Computed values

At the DFT-r2SCAN level, Ag$_3$Bi$_4$O$_{12}$ in Im$\bar{3}$ shows a shear modulus of 50.7 GPa, a Young's modulus of 135 GPa, a Poisson ratio of 0.33, a density of 8.08 g/cm³, a hydrostatic bulk modulus of 130 GPa and a universal anisotropy index of 0.22.